Computed values

r2SCAN predicts that Sn<sub>2</sub>In<sub>6</sub>RhLa<sub>2</sub> in P4/mmm, no. 123 has a partial DOS of La 5d states at E<sub>F</sub> per eV and La atom of 0.39, a partial DOS of La 4f states at E<sub>F</sub> per eV and La atom of 0.15, a partial DOS of Rh 4d states at E<sub>F</sub> per eV and Rh atom of 0.38, a partial DOS of In 5s states at E<sub>F</sub> per eV and In atom of 0.064, a partial DOS of In 5p states at E<sub>F</sub> per eV and In atom of 0.24 and a partial DOS of Sn 5s states at E<sub>F</sub> per eV and Sn atom of 0.065.
r²SCAN+rVV10 predicts that ZrTe in P4/nmm, no. 129 has a partial DOS of Zr 4d states at E<sub>F</sub> per eV and Zr atom of 0.65, a partial DOS of Te 5s states at E<sub>F</sub> per eV and Te atom of 0.005 and a partial DOS of Te 5p states at E<sub>F</sub> per eV and Te atom of 0.053.
r2SCAN gives Nb10Sn7 in P-31m a partial DOS of Nb 4d states at E<sub>F</sub> per eV and Nb atom of 1.01, a partial DOS of Sn 5s states at E<sub>F</sub> per eV and Sn atom of 0.013 and a partial DOS of Sn 5p states at E<sub>F</sub> per eV and Sn atom of 0.11.
r2SCAN predicts that MnGe in P6<sub>3</sub>/mmc, no. 194 has a partial DOS of Mn 3d states at E<sub>F</sub> per eV and Mn atom of 0.23, a partial DOS of Ge 4s states at E<sub>F</sub> per eV and Ge atom of 0.037 and a partial DOS of Ge 4p states at E<sub>F</sub> per eV and Ge atom of 0.23.
r2SCAN gives Al<sub>3</sub>Ni<sub>3</sub>Er<sub>5</sub>Ge<sub>4</sub> in Pmmn, no. 59 a partial DOS of Er 5d states at E<sub>F</sub> per eV and Er atom of 0.29, a partial DOS of Ni 3d states at E<sub>F</sub> per eV and Ni atom of 0.21, a partial DOS of Al 3p states at E<sub>F</sub> per eV and Al atom of 0.12, a partial DOS of Ge 4s states at E<sub>F</sub> per eV and Ge atom of 0.007 and a partial DOS of Ge 4p states at E<sub>F</sub> per eV and Ge atom of 0.096.
r2SCAN predicts that Ni<sub>2</sub>LaGeP in P4/nmm, no. 129 has a partial DOS of La 5d states at E<sub>F</sub> per eV and La atom of 0.40, a partial DOS of La 4f states at E<sub>F</sub> per eV and La atom of 0.094, a partial DOS of Ni 3d states at E<sub>F</sub> per eV and Ni atom of 0.55, a partial DOS of Ge 4s states at E<sub>F</sub> per eV and Ge atom of 0.074, a partial DOS of Ge 4p states at E<sub>F</sub> per eV and Ge atom of 0.24 and a partial DOS of P 3p states at E<sub>F</sub> per eV and P atom of 0.34.
r²SCAN+rVV10 predicts that CrFr<sub>2</sub>As<sub>2</sub> in Ibam, no. 72 has a partial DOS of Cr 3d states at E<sub>F</sub> per eV and Cr atom of 0.96, a partial DOS of As 4s states at E<sub>F</sub> per eV and As atom of 0.005 and a partial DOS of As 4p states at E<sub>F</sub> per eV and As atom of 1.01.
r2SCAN gives W3BC in Cmcm a partial DOS of W 5d states at E<sub>F</sub> per eV and W atom of 0.52, a partial DOS of B 2p states at E<sub>F</sub> per eV and B atom of 0.093 and a partial DOS of C 2p states at E<sub>F</sub> per eV and C atom of 0.11.
r2SCAN predicts that Eu3Ni13B2 in P6/mmm has a partial DOS of Eu 5d states at E<sub>F</sub> per eV and Eu atom of 0.22, a partial DOS of Eu 4f states at E<sub>F</sub> per eV and Eu atom of 2.71, a partial DOS of Ni 3d states at E<sub>F</sub> per eV and Ni atom of 0.71 and a partial DOS of B 2p states at E<sub>F</sub> per eV and B atom of 0.21.
r2SCAN predicts that Ga<sub>3</sub>CuTi<sub>12</sub> in P4/mmm, no. 123 has a partial DOS of Ti 3d states at E<sub>F</sub> per eV and Ti atom of 0.96, a partial DOS of Cu 3d states at E<sub>F</sub> per eV and Cu atom of 0.14, a partial DOS of Ga 4s states at E<sub>F</sub> per eV and Ga atom of 0.009 and a partial DOS of Ga 4p states at E<sub>F</sub> per eV and Ga atom of 0.12.
r2SCAN predicts that InAuLi<sub>2</sub> in F-43m, no. 216 has a partial DOS of Au 5d states at E<sub>F</sub> per eV and Au atom of 0.087, a partial DOS of In 5s states at E<sub>F</sub> per eV and In atom of 0.060 and a partial DOS of In 5p states at E<sub>F</sub> per eV and In atom of 0.76.
r²SCAN+rVV10 gives MnSr<sub>2</sub>SbSe<sub>5</sub> in Cmc2<sub>1</sub>, no. 36 a partial DOS of Sr 4d states at E<sub>F</sub> per eV and Sr atom of 0.055, a partial DOS of Mn 3d states at E<sub>F</sub> per eV and Mn atom of 0.40, a partial DOS of Sb 5s states at E<sub>F</sub> per eV and Sb atom of 0.23, a partial DOS of Sb 5p states at E<sub>F</sub> per eV and Sb atom of 0.065 and a partial DOS of Se 4p states at E<sub>F</sub> per eV and Se atom of 0.46.
r2SCAN predicts that Ag<sub>2</sub>As<sub>3</sub>Se<sub>6</sub> in C2/m, no. 12 has a partial DOS of Ag 4d states at E<sub>F</sub> per eV and Ag atom of 0.17, a partial DOS of As 4s states at E<sub>F</sub> per eV and As atom of 0.17, a partial DOS of As 4p states at E<sub>F</sub> per eV and As atom of 0.044 and a partial DOS of Se 4p states at E<sub>F</sub> per eV and Se atom of 0.47.
r2SCAN gives tetragonal Yb(NH$_2$)$_2$ in I4$_1$/amd a partial DOS of Yb 5d states at E<sub>F</sub> per eV and Yb atom of 0.028, a partial DOS of Yb 4f states at E<sub>F</sub> per eV and Yb atom of 2.66, a partial DOS of N 2p states at E<sub>F</sub> per eV and N atom of 0.016 and a partial DOS of H 1s states at E<sub>F</sub> per eV and H atom of 0.007.
r2SCAN gives CuRh<sub>6</sub>Fe<sub>5</sub> in Cmmm, no. 65 a partial DOS of Fe 3d states at E<sub>F</sub> per eV and Fe atom of 0.20, a partial DOS of Rh 4d states at E<sub>F</sub> per eV and Rh atom of 0.079 and a partial DOS of Cu 3d states at E<sub>F</sub> per eV and Cu atom of 0.066.
r2SCAN predicts that Pt<sub>3</sub>Pd<sub>12</sub>Cr in P4/mmm, no. 123 has a partial DOS of Cr 3d states at E<sub>F</sub> per eV and Cr atom of 1.50, a partial DOS of Pd 4d states at E<sub>F</sub> per eV and Pd atom of 1.21 and a partial DOS of Pt 5d states at E<sub>F</sub> per eV and Pt atom of 1.41.